{"formula": "bare Ru(0001)", "case": "reaction Hf(NEtMe)4 → C12H31HfN4* + H* (by C-H scission; Hf(NEtMe)4 = tetrakis(ethylmethylamido)hafnium) at a full inhibitor layer of acetic acid (bound by AcOH → C2H3O2* + ½ H2; 7.6 per nm²), less one molecule per cell,, 1.57 nm² cell", "xc": "rev-vdW-DF2//r2SCAN+rVV10", "remark": "not checked against measurements", "ETS − E(separated reactants) [eV]": 0.70, "activation energy Ea referenced to the adsorbed state [eV]": 1.30, "change in transition-state energy due to the inhibitor (inhibited − uninhibited, most favorable site on each) [eV]": 3.41, "adsorbed-product state energy with respect to the isolated reactants [eV]": 0.60}
{"formula": "amorphous SiO2 with 4.1 OH per nm²", "case": "reaction O-H* + Mo(PhEt)2 → O-Mo(PhEt)(PhEt·H)* (Mo(PhEt)2 = bis(ethylbenzene)molybdenum) at a full inhibitor layer of (dimethylamino)trimethylsilane (bound by SiMe3(NMe2) + H* → SiC3H9* + C2H7N; 2.8 per nm²), less one molecule per cell,, 1.45 nm² cell", "xc": "rev-vdW-DF2//r2SCAN+rVV10", "remark": "not checked against measurements; a spectator ligand has slipped on or left its metal; from a constrained structure, not a true saddle; one patch of a glass that a learned potential made; the slab has a lower form", "ETS − E(separated reactants) [eV]": 1.74, "activation energy Ea referenced to the adsorbed state [eV]": 2.51, "change in transition-state energy due to the inhibitor (inhibited − uninhibited, most favorable site on each) [eV]": 1.78}
{"formula": "a-Al2O3 (7.2 OH/nm²)", "case": "reaction SiH2Cl2 → SiH2Cl* + Cl*, lateral cell area: 1.11 nm²", "xc": "r2SCAN+rVV10", "remark": "this method missed its lab check on barriers; one patch of a glass that a learned potential made; other bonds change too; the slab has a lower form", "ETS − E(separated reactants) [eV]": -0.60}
{"formula": "a-Si3N4 with 4.3 NH2/nm² and 4.3 NH/nm²", "case": "reaction Ru(chd)(CO)3 → Ru(chd)(CO)2* + CO (Ru(chd)(CO)3 = tricarbonyl(1,3-cyclohexadiene)ruthenium) at a full inhibitor layer of acetic acid (bound by AcOH + NH2* → C2H3O2* + NH3; 4.3 per nm²), less one molecule per cell,, lateral cell area: 1.16 nm²", "xc": "HSE06-D3(BJ)//r2SCAN+rVV10", "remark": "not checked against measurements; an unconfirmed saddle; its edge-sharing tetrahedra may be unusually reactive; one patch of a glass that a learned potential made; the slab has a lower form", "ETS − E(separated reactants) [eV]": 0.93, "activation energy Ea referenced to the adsorbed state [eV]": 1.68, "change in transition-state energy due to the inhibitor (inhibited − uninhibited, most favorable site on each) [eV]": 0.13}
{"formula": "W (110), bare", "case": "reaction HfCp2Cl2 → HfC10H8Cl* + H* + H* + Cl* (in which further bonds part too; HfCp2Cl2 = dichlorobis(cyclopentadienyl)hafnium), lateral cell area: 1.13 nm²", "xc": "RPBE//r2SCAN+rVV10", "remark": "r2SCAN+rVV10 missed its lab check on barriers; other bonds change too; the saddle covers only part of the step; the saddle may be that of another motion", "ETS − E(separated reactants) [eV]": 0.70, "largest barrier from a minimum on the path itself [eV]": 2.27}